DFT results

When MnSn15Te16 [#229] is calculated with r2SCAN+rVV10, the site magnetic moment (max.) is 4.52 μ_B, the spontaneous magnetization is 0.00 T and the energy of the lowest non-ferromagnetic order relative to the ferromagnetic state is -5 meV per magnetic atom. When LaMo2Si2C [P4/mmm] is calculated with r²SCAN, the G-modulus is 109 GPa and the Young's modulus of elasticity is 270 GPa. We ran r2SCAN+rVV10 on a Va_{Cd}[0] center in ordered Mg0.25Cd0.5Zn0.25Te [#82] and found that its total magnetic moment change ΔM upon vacancy formation is 0.00 μ_B. We ran r2SCAN+rVV10 on Bi2MgTe4 [#166] and found that its enthalpy of formation is -0.48 eV per atom.